DFT results

| formula | case | theory | remark | result |
|---|---|---|---|---|
| a-SiO2 (4.1 Si-CH3/nm²) | C atom (bonded to 2 H, O and C; one of 4 alike) of intact adsorbed Hf(OEt)4, coverage 0.34 per nm² | PBEsol ΔSCF on r2SCAN+rVV10 geometries | not checked against measurements; one small patch, and a learned potential made the glass | core-level C 1s binding-energy shift (relative to C bonded to 2 H, O and C in gaseous Hf(OEt)4) -0.96 eV |
| (-111)-oriented monoclinic HfO2 after surface hydroxylation (2.3 × 10¹⁴ terminal and 2.3 × 10¹⁴ bridging OH groups/cm²) | C atom (bonded to 3 H and Al, and to Hf of the surface) of intact adsorbed AlHMe2, coverage 0.76 per nm² | r2SCAN ΔSCF on r2SCAN+rVV10 geometries | not checked against measurements; a bond of the surface opens | core-level C 1s binding-energy shift (relative to C bonded to 3 H and Al in gaseous AlHMe2) -1.41 eV; initial-state part of the C 1s shift (relative to C bonded to 3 H and Al in gaseous AlHMe2) 0.11 eV; final-state (screening) part of the C 1s shift (relative to C bonded to 3 H and Al in gaseous AlHMe2) -1.52 eV |